DFT results

one-shot HSE06 on r2SCAN+rVV10 orbitals and geometries run on free-standing HfO₂ slab (parent phase: polar orthorhombic Pca21, orientation: (001), cation layers: 6), polar axis c, with 1 × (O²⁻ added on the positive face and O²⁻ taken off on the negative face) per 26 Å² cell, faces named by its polarization as cut (remark: not checked against measurements; the film left that phase as it relaxed, and what it became depends on the search; rough, as the bare film leaves this phase) finished: (E − E_bare)/N for N charge pairs placed on the film's surfaces = -0.001 eV
one-shot HSE06 on r2SCAN+rVV10 orbitals and geometries run on free-standing Hf₀.₅Zr₀.₅O₂ slab (parent phase: polar orthorhombic Pca21, orientation: (011), cation layers: 8), c as the polar axis, Hf layers alternating with Zr layers, 37 Å² surface cell with 2 H⁺ bound to the negative side and 2 OH⁻ to the positive side (remark: not checked against measurements; includes the effect of the field from its faces' net charge; rough, as the bare film leaves this phase) finished: H₂O uptake energy of the bare film, normalised to the number of charge pairs placed on its faces (negative if favourable) = -0.432 eV